Within r²SCAN, hexagonal AlHfTi (space group No. 194) is found to have an E_form of -0.34 eV atom⁻¹.

rhombohedral Ba2CdO6Te (space group No. 148) was studied in r²SCAN, where its E_form equals -2.17 eV atom⁻¹.

monoclinic GaK3S3 (space group No. 14) was studied in r²SCAN, where its E_form equals -1.33 eV atom⁻¹.

orthorhombic Se5Zr (space group No. 63) was studied in rev-vdW-DF2, where its E_form equals -0.71 eV atom⁻¹.

tetragonal Ac2AuO2 (space group No. 139) was studied in r²SCAN, where its E_form equals -2.71 eV atom⁻¹.

Within r2SCAN+rVV10, rhombohedral aluminium monosulfide (AlS) (space group No. 160) is found to have an E_form of -1.02 eV atom⁻¹.

Ca2Pd2Pb (space group Fdd2) was studied in r²SCAN, where its E_form equals -0.70 eV atom⁻¹.

Within revTPSS, TcIn (space group I4/mmm) is found to have an E_form of -0.02 eV atom⁻¹.

monoclinic AsCa2NZn (space group No. 11) was studied in HSE, where its E_form equals -0.92 eV atom⁻¹.

Li2CaGeO4 (space group I-42m) was studied in r²SCAN, where its E_form equals -2.45 eV atom⁻¹.

Within r²SCAN, tetragonal Cd12Nd (space group No. 139) is found to have an E_form of -0.15 eV atom⁻¹.

Within r²SCAN, hexagonal InPdSc (space group No. 189) is found to have an E_form of -0.81 eV atom⁻¹.